DFT results

AlCoAg(100) slab in I4mm, tetragonal, thickness t = 4.3 Å by DFT-PBE (remark: doubtful: it includes the strain energy of another functional's geometry) → surface energy 1.74 J/m2
AlTa(110) slab in P4/mmm, tetragonal, thickness t = 6.0 Å by DFT-PBEsol → surface energy 2.30 J/m2
rock-salt lead telluride(110) slab, thickness t = 13.9 Å by DFT-r2SCAN (remark: doubtful: it includes the strain energy of another functional's geometry) → surface energy 0.31 J/m2
Ti2GaAl in P4/mmm, (110) surface, 6.0 Å film by DFT-PBE → surface energy 1.59 J/m2
ε-SnCu$_{3}$(100) slab in Pmmn, orthorhombic, thickness t = 4.3 Å by r2SCAN+rVV10 (remark: doubtful: it includes the strain energy of another functional's geometry) → surface energy 1.21 J/m2
Pb2SSe in P4/nmm, (100) surface, 4.3 Å film by PET-OMat-S (machine-learned potential) → surface energy 0.17 J/m2
gadolinium nitride(001) slab in Fm$\bar{3}$m, cubic, thickness t = 4.9 Å by DFT (LDA) → surface energy 1.03 J/m2
PtRu$_{3}$(111) slab in Pm$\bar{3}$m, cubic, thickness t = 8.8 Å by PET-OMAD-S (machine-learned potential) → surface energy 2.32 J/m2
Sc$_{2}$Ba$_{3}$O$_{6}$(101) slab in I4/mmm, tetragonal, thickness t = 8.1 Å by DFT-PBEsol → surface energy 0.74 J/m2
TiSiC$_{2}$(11$\bar{2}$0) slab in P3m1, trigonal, thickness t = 9.7 Å by PW91 (remark: doubtful: it includes the strain energy of another functional's geometry) → surface energy 1.83 J/m2
NiPdCo$_{2}$(11$\bar{2}$0) slab in R$\bar{3}$m, rhombohedral, thickness t = 3.8 Å by MACE-MPA-0 (machine-learned potential) → surface energy 2.06 J/m2
neodymium oxytelluride(101) slab in I4/mmm, tetragonal, thickness t = 3.8 Å by SevenNet-l3i5 (machine-learned potential) → surface energy 0.65 J/m2
γ-copper iodide(110) slab, thickness t = 6.3 Å by SevenNet-l3i5 (machine-learned potential) → surface energy 0.06 J/m2
In4GaBi5 in I-4m2, (100) surface, 9.6 Å film by DFT-PBE → surface energy 0.25 J/m2
C$_{2}$Si(11$\bar{2}$0) slab in P3m1, trigonal, thickness t = 4.4 Å by Tersoff (force field) → surface energy 1.53 J/m2
GeSiO$_{4}$(110) slab in I4$_{1}$md, tetragonal, thickness t = 6.5 Å by DFT-PBE (remark: doubtful: it includes the strain energy of another functional's geometry) → surface energy 0.79 J/m2
4H-zinc sulphide(11$\bar{2}$0) slab, thickness t = 5.7 Å by DFT-PBEsol → surface energy 0.55 J/m2
ZrBeSi in P63/mmc, (11-20) surface, 7.4 Å film by WC (remark: doubtful: it includes the strain energy of another functional's geometry) → surface energy 2.51 J/m2
(11-20)-oriented C2 Ga1 V1 surface in P6_3mc, thickness t = 6.6 Å by DFT-PBEsol → surface energy 1.89 J/m2
aluminum arsenide(110) slab, thickness t = 6.1 Å by DFT-r2SCAN (remark: doubtful: it includes the strain energy of another functional's geometry) → surface energy 0.92 J/m2
BiGaRu$_{2}$(001) slab in P2$_{1}$, monoclinic, thickness t = 10.1 Å by DFT-r2SCAN (remark: doubtful: it includes the strain energy of another functional's geometry) → surface energy 0.82 J/m2
ZnPd$_{4}$Mn(010) slab in P2$_{1}$/m, monoclinic, thickness t = 8.3 Å by DFT-PBE (remark: not the ground state) → surface energy 1.39 J/m2
AlSc$_{4}$N$_{5}$(100) slab in C2/m, monoclinic, thickness t = 4.5 Å by DFT-PBEsol → surface energy 3.66 J/m2
1T-palladium ditelluride(10$\bar{1}$0) slab, thickness t = 17.7 Å by DFT-r2SCAN (remark: doubtful: it includes the strain energy of another functional's geometry) → surface energy 0.42 J/m2
tetragonal diplatinum silicide(100) slab, thickness t = 7.9 Å by WC (remark: doubtful: it includes the strain energy of another functional's geometry) → surface energy 1.95 J/m2
Cd$_{5}$S$_{3}$SeTe(11$\bar{2}$0) slab in R3m, rhombohedral, thickness t = 6.4 Å by PET-OMat-S (machine-learned potential) → surface energy 0.28 J/m2
KCO$_{2}$(010) slab in Pbam, orthorhombic, thickness t = 5.5 Å by DFT-PBE → surface energy 1.35 J/m2
iron tetraboride(010) slab in Pnnm, orthorhombic, thickness t = 10.5 Å by WC (remark: doubtful: it includes the strain energy of another functional's geometry) → surface energy 3.74 J/m2
L11 CuNi(11$\bar{2}$0) slab, thickness t = 4.9 Å by optB88-vdW → surface energy 2.57 J/m2
PaSO(110) slab in F$\bar{4}$3m, cubic, thickness t = 10.5 Å by MACE-MPA-0 (machine-learned potential) → surface energy -1.02 J/m2
MoPt2-type Ni$_{2}$V(001) slab, thickness t = 7.4 Å by DFT (LDA) → surface energy 3.28 J/m2
orthorhombic ZnSb in Pbca, (100) surface, 9.4 Å film by PBE+D3 (remark: doubtful: it includes the strain energy of another functional's geometry) → surface energy 0.58 J/m2